First-principles data

[HSE06 on r2SCAN geometries] gallium zinc oxide (amorphous, 5 Ga per 1 Zn), O atom (bonded to 3 Ga; 1.65 Å from the defect) at interstitial H (charge -1; as a hydroxyl; nearest metals Ga at 2.3 Å, Ga at 2.5 Å, Ga at 2.6 Å, Zn at 2.7 Å and Ga at 2.9 Å) (remark: such values missed their lab check; a learned potential made the glass; metals trap two of the electrons): electric quadrupole coupling constant C_Q of the O-17 nucleus = 4.16 MHz
[DFT (r2SCAN)] amorphous Ga-Zn oxide (Ga:Zn = 1:1), O atom (bonded to 1 Ga and 2 Zn; 2.75 Å from the defect) at an O vacancy (charge +2; the missing O was bonded to 4 Zn; nearest metals Zn at 2.3 Å, Zn at 2.5 Å, Zn at 2.7 Å, Zn at 2.7 Å and Ga at 3.3 Å) (remark: such values missed their lab check; a learned potential made the glass): electric quadrupole coupling constant C_Q of the O-17 nucleus = 5.79 MHz, electric field gradient asymmetry parameter = 0.58
[r2SCAN with semicore states] amorphous phase of In-Ga-Zn-O with 5:1:6 cation stoichiometry, O atom (bonded to 4 In at 2.11 to 2.39 Å), pristine structure from quench run 6 (remark: such values missed their lab check; a learned potential made the glass): electric quadrupole coupling constant C_Q of the O-17 nucleus = -3.37 MHz
[LAK on r2SCAN geometries] amorphous Ga₂O₃, O atom (bonded to 3 Ga; 3.88 Å from the defect) at interstitial H (charge +1; as a hydroxyl; nearest metals Ga at 2.3 Å, Ga at 2.4 Å, Ga at 2.7 Å, Ga at 2.7 Å and Ga at 3.0 Å) (remark: such values missed their lab check; a learned potential made the glass): electric quadrupole coupling constant C_Q of the O-17 nucleus = 5.19 MHz
[HSE06 on r2SCAN geometries] gallium zinc oxide (amorphous, 2 Ga per 1 Zn), O atom (bonded to 2 Ga and 1 Zn; 3.89 Å from the defect) at interstitial H (charge +1; as a hydroxyl; nearest metals Ga at 2.3 Å, Ga at 2.4 Å, Ga at 2.6 Å, Zn at 2.6 Å and Zn at 3.0 Å) (remark: such values missed their lab check; a learned potential made the glass): electric quadrupole coupling constant C_Q of the O-17 nucleus = 5.89 MHz
[r2SCAN with semicore states] indium zinc oxide (amorphous, 5 In per 1 Zn), O atom (bonded to 3 In at 2.03 to 2.09 Å), pristine structure from quench run 7 (remark: such values missed their lab check; a learned potential made the glass): electric quadrupole coupling constant C_Q of the O-17 nucleus = 5.21 MHz
[LAK on r2SCAN geometries] indium zinc oxide (amorphous, 1 In per 2 Zn), O atom (bonded to 3 In and 1 Zn; 4.00 Å from the defect) at an O vacancy holding two H (charge +2; as one H on metal and a hydroxyl; the missing O was bonded to 1 In and 3 Zn; nearest metals Zn at 1.9 Å, Zn at 2.0 Å, In at 2.2 Å, Zn at 2.2 Å and Zn at 2.8 Å) (remark: such values missed their lab check; a learned potential made the glass): electric quadrupole coupling constant C_Q of the O-17 nucleus = 2.75 MHz
[DFT (r2SCAN)] indium zinc oxide (amorphous, 1 In per 1 Zn), O atom (bonded to 2 In and 2 Zn; 3.16 Å from the defect) at an O vacancy (charge +2; the missing O was bonded to 2 In and 2 Zn; nearest metals In at 2.2 Å, Zn at 2.3 Å, Zn at 2.5 Å, In at 2.7 Å and Zn at 2.9 Å) (remark: such values missed their lab check; a learned potential made the glass; includes a lasting rearrangement of the glass): electric quadrupole coupling constant C_Q of the O-17 nucleus = -2.25 MHz, electric field gradient asymmetry parameter = 0.51
[DFT (r2SCAN)] amorphous In-Ga oxide (In:Ga = 2:1), O atom (bonded to 2 In and 1 Ga; 3.74 Å from the defect) at interstitial H (charge +1; as a hydroxyl; nearest metals In at 2.5 Å, In at 2.6 Å, In at 2.8 Å, Ga at 2.8 Å and In at 3.1 Å) (remark: such values missed their lab check; a learned potential made the glass): electric quadrupole coupling constant C_Q of the O-17 nucleus = 5.12 MHz, electric field gradient asymmetry parameter = 0.60
[r2SCAN with semicore states] amorphous InGaZnO₄ quenched at 3 K/ps, O atom (bonded to 1 In, 1 Ga and 1 Zn at 1.83 to 2.14 Å), pristine structure from quench run 6 (remark: such values missed their lab check; a learned potential made the glass): electric quadrupole coupling constant C_Q of the O-17 nucleus = 4.10 MHz
[HSE06 on r2SCAN geometries] amorphous phase of In-Ga-Zn-O with 10:1:1 cation stoichiometry, O atom (bonded to 2 In and 1 Zn; 3.08 Å from the defect) at an O vacancy holding two H (charge 0; as two H on metals; the missing O was bonded to 2 In and 1 Ga; nearest metals In at 1.8 Å, In at 2.1 Å, Ga at 2.9 Å, In at 3.2 Å and In at 3.5 Å) (remark: such values missed their lab check; a learned potential made the glass): electric quadrupole coupling constant C_Q of the O-17 nucleus = 4.60 MHz
[LAK on r2SCAN geometries] indium zinc oxide (amorphous, 2 In per 1 Zn), O atom (bonded to 3 In and 1 Zn at 2.16 to 2.32 Å), pristine structure from quench run 6 (remark: such values missed their lab check; a learned potential made the glass): electric quadrupole coupling constant C_Q of the O-17 nucleus = -2.70 MHz
[r2SCAN with semicore states] gallium zinc oxide (amorphous, 1 Ga per 5 Zn), O atom (bonded to 4 Zn at 1.91 to 2.03 Å), pristine structure from quench run 3 (remark: such values missed their lab check; a learned potential made the glass; the sign means little, as η is near 1): electric quadrupole coupling constant C_Q of the O-17 nucleus = 2.12 MHz
[LAK on r2SCAN geometries] amorphous phase of In-Ga-Zn-O with 2:3:1 cation stoichiometry, O atom (bonded to 2 In and 1 Ga at 2.00 to 2.09 Å), pristine structure from quench run 8 (remark: such values missed their lab check; a learned potential made the glass): electric quadrupole coupling constant C_Q of the O-17 nucleus = 3.24 MHz
[r2SCAN with semicore states] indium gallium oxide (amorphous, 1 In per 5 Ga), O atom (bonded to 3 In and 1 Ga at 1.85 to 2.26 Å), pristine structure from quench run 3 (remark: such values missed their lab check; a learned potential made the glass): electric quadrupole coupling constant C_Q of the O-17 nucleus = -1.68 MHz
[HSE06 on r2SCAN geometries] indium zinc oxide (amorphous, 1 In per 5 Zn), O atom (bonded to 3 In and 1 Zn; 3.58 Å from the defect) at interstitial H (charge -1; as H on metal; nearest metals In at 1.8 Å, Zn at 2.7 Å, In at 2.8 Å, Zn at 2.9 Å and Zn at 2.9 Å) (remark: such values missed their lab check; a learned potential made the glass; usually not the lowest form at this charge; includes a lasting rearrangement of the glass): electric quadrupole coupling constant C_Q of the O-17 nucleus = 2.90 MHz
[LAK on r2SCAN geometries] amorphous phase of In-Ga-Zn-O with 1:1:4 cation stoichiometry, O atom (bonded to 2 In and 2 Zn; 3.09 Å from the defect) at interstitial H (charge -1; as H on metal; nearest metals Zn at 1.6 Å, Zn at 1.7 Å, In at 2.9 Å, In at 2.9 Å and Zn at 3.0 Å) (remark: such values missed their lab check; a learned potential made the glass; usually not the lowest form at this charge): electric quadrupole coupling constant C_Q of the O-17 nucleus = -2.46 MHz
[DFT (r2SCAN)] indium gallium oxide (amorphous, 1 In per 2 Ga), O atom (bonded to 3 Ga; 3.10 Å from the defect) at an O vacancy (charge +2; the missing O was bonded to 1 In and 2 Ga; nearest metals Ga at 2.1 Å, Ga at 2.4 Å, Ga at 2.8 Å, In at 3.2 Å and Ga at 3.4 Å) (remark: such values missed their lab check; a learned potential made the glass; includes a lasting rearrangement of the glass): electric quadrupole coupling constant C_Q of the O-17 nucleus = 6.22 MHz, electric field gradient asymmetry parameter = 0.22
[DFT (r2SCAN)] amorphous phase of In-Ga-Zn-O with 2:1:3 cation stoichiometry, O atom (bonded to 1 In and 3 Zn; 2.95 Å from the defect) at an O vacancy holding one H (charge +1; as H on metal; the missing O was bonded to 4 In; nearest metals In at 2.1 Å, In at 2.2 Å, In at 2.4 Å, In at 2.7 Å and Zn at 3.0 Å) (remark: such values missed their lab check; a learned potential made the glass): electric quadrupole coupling constant C_Q of the O-17 nucleus = 1.92 MHz, electric field gradient asymmetry parameter = 0.81
[LAK on r2SCAN geometries] gallium zinc oxide (amorphous, 1 Ga per 2 Zn), O atom (bonded to 2 Ga and 1 Zn; 3.61 Å from the defect) at an O vacancy (charge 0; the missing O was bonded to 1 Ga and 3 Zn; nearest metals Ga at 1.4 Å, Zn at 2.0 Å, Zn at 2.4 Å, Zn at 2.5 Å and Ga at 3.4 Å) (remark: such values missed their lab check; a learned potential made the glass; includes a lasting rearrangement of the glass): electric quadrupole coupling constant C_Q of the O-17 nucleus = 5.57 MHz
[DFT (r2SCAN)] amorphous In-Ga-Zn oxide (In:Ga:Zn = 1:4:1), O atom (bonded to 3 In and 1 Ga; 2.94 Å from the defect) at interstitial H (charge -1; as a hydroxyl; nearest metals Ga at 2.5 Å, Zn at 2.7 Å, In at 2.7 Å, Ga at 3.0 Å and In at 3.0 Å) (remark: such values missed their lab check; a learned potential made the glass; it may ionize in a larger cell; metals trap two of the electrons, and in HSE06 such forms are almost never as stable as charge +1; includes a lasting rearrangement of the glass): electric quadrupole coupling constant C_Q of the O-17 nucleus = -2.37 MHz, electric field gradient asymmetry parameter = 0.72
[r2SCAN with semicore states] amorphous phase of In-Ga-Zn-O with 3:2:1 cation stoichiometry, O atom (bonded to 2 In and 2 Zn at 1.98 to 2.35 Å), pristine structure from quench run 3 (remark: such values missed their lab check; a learned potential made the glass): electric quadrupole coupling constant C_Q of the O-17 nucleus = -2.58 MHz
[HSE06 on r2SCAN geometries] amorphous phase of In-Ga-Zn-O with 2:1:1 cation stoichiometry, O atom (bonded to 2 In and 1 Zn; to 3 In and 1 Zn without the defect; 2.74 Å from the defect) at an O vacancy holding one H (charge -1; as H on metal; the missing O was bonded to 3 In and 1 Zn; nearest metals Zn at 1.7 Å, In at 1.9 Å, In at 2.0 Å, In at 2.4 Å and Ga at 3.7 Å) (remark: such values missed their lab check; a learned potential made the glass; it may ionize in a larger cell; metals trap two of the electrons, and in HSE06 such forms are almost never as stable as charge +1): electric quadrupole coupling constant C_Q of the O-17 nucleus = 5.12 MHz
[LAK on r2SCAN geometries] amorphous In₂O₃, O atom (bonded to 4 In; 2.80 Å from the defect) at an O vacancy (charge +2; the missing O was bonded to 3 In; nearest metals In at 2.0 Å, In at 2.1 Å, In at 2.2 Å, In at 3.4 Å and In at 3.6 Å) (remark: such values missed their lab check; a learned potential made the glass): electric quadrupole coupling constant C_Q of the O-17 nucleus = 1.03 MHz
[LAK on r2SCAN geometries] indium gallium oxide (amorphous, 1 In per 1 Ga), O atom (bonded to 2 In and 1 Ga; to 1 In and 2 Ga without the defect; 2.55 Å from the defect) at an O vacancy holding one H (charge +1; as H on metal; the missing O was bonded to 3 In and 1 Ga; nearest metals In at 2.5 Å, In at 2.5 Å, In at 2.7 Å, Ga at 2.7 Å and In at 3.0 Å) (remark: such values missed their lab check; a learned potential made the glass; includes a lasting rearrangement of the glass): electric quadrupole coupling constant C_Q of the O-17 nucleus = 3.46 MHz
[r2SCAN with semicore states] amorphous phase of In-Ga-Zn-O with 1:1:2 cation stoichiometry, O atom (bonded to 1 Ga and 3 Zn at 1.94 to 2.13 Å), pristine structure from quench run 8 (remark: such values missed their lab check; a learned potential made the glass): electric quadrupole coupling constant C_Q of the O-17 nucleus = -2.89 MHz
[LAK on r2SCAN geometries] amorphous phase of In-Ga-Zn-O with 1:3:6 cation stoichiometry, O atom (bonded to 1 Ga and 3 Zn; 3.06 Å from the defect) at an O vacancy (charge +2; the missing O was bonded to 1 In and 3 Zn; nearest metals Zn at 2.0 Å, Zn at 2.0 Å, In at 2.4 Å, Zn at 2.5 Å and Zn at 2.9 Å) (remark: such values missed their lab check; a learned potential made the glass): electric quadrupole coupling constant C_Q of the O-17 nucleus = -2.26 MHz
[LAK on r2SCAN geometries] indium gallium oxide (amorphous, 3 In per 1 Ga), O atom (bonded to 2 In and 1 Ga at 1.90 to 2.14 Å), pristine structure from quench run 8 (remark: such values missed their lab check; a learned potential made the glass): electric quadrupole coupling constant C_Q of the O-17 nucleus = 3.89 MHz
[DFT (r2SCAN)] amorphous In-Ga-Zn oxide (In:Ga:Zn = 1:2:1), O atom (bonded to 1 In and 2 Ga; 2.69 Å from the defect) at an O vacancy (charge +2; the missing O was bonded to 1 In, 1 Ga and 2 Zn; nearest metals Ga at 2.5 Å, In at 2.6 Å, Zn at 2.6 Å, Zn at 3.4 Å and Ga at 3.5 Å) (remark: such values missed their lab check; a learned potential made the glass): electric quadrupole coupling constant C_Q of the O-17 nucleus = 4.65 MHz, electric field gradient asymmetry parameter = 0.41
[DFT (r2SCAN)] amorphous In-Ga-Zn oxide (In:Ga:Zn = 3:1:1), O atom (bonded to 2 In and 1 Ga; 3.55 Å from the defect) at an O vacancy with one H 4.0 Å away (charge -1; as H on metal; the missing O was bonded to 2 In and 2 Zn; the metals nearest to the vacant site are Ga at 1.6 Å, In at 1.6 Å, Zn at 2.1 Å, Ga at 3.2 Å and Zn at 3.4 Å) (remark: such values missed their lab check; a learned potential made the glass; it may ionize in a larger cell; metals trap two of the electrons, and in HSE06 such forms are almost never as stable as charge +1): electric quadrupole coupling constant C_Q of the O-17 nucleus = 5.34 MHz, electric field gradient asymmetry parameter = 0.71
[DFT (r2SCAN)] amorphous In-Ga-Zn oxide (In:Ga:Zn = 2:1:2), O atom (bonded to 2 In and 1 Ga; 3.09 Å from the defect) at an O vacancy (charge +2; the missing O was bonded to 1 In, 1 Ga and 1 Zn; nearest metals Zn at 2.7 Å, Zn at 2.7 Å, Ga at 2.8 Å, In at 3.1 Å and Ga at 3.6 Å) (remark: such values missed their lab check; a learned potential made the glass; includes a lasting rearrangement of the glass; the sign means little, as η is near 1): electric quadrupole coupling constant C_Q of the O-17 nucleus = -5.86 MHz, electric field gradient asymmetry parameter = 0.99
[HSE06 on r2SCAN geometries] amorphous In-Zn oxide (In:Zn = 1:3), O atom (bonded to 4 Zn; 2.81 Å from the defect) at an O vacancy with one H 2.5 Å away (charge -1; as H on metal; the missing O was bonded to 1 In and 3 Zn; the metals nearest to the vacant site are Zn at 1.5 Å, Zn at 1.7 Å, In at 2.1 Å, Zn at 2.1 Å and Zn at 3.1 Å) (remark: such values missed their lab check; a learned potential made the glass; it may ionize in a larger cell; metals trap two of the electrons, and in HSE06 such forms are almost never as stable as charge +1): electric quadrupole coupling constant C_Q of the O-17 nucleus = 2.72 MHz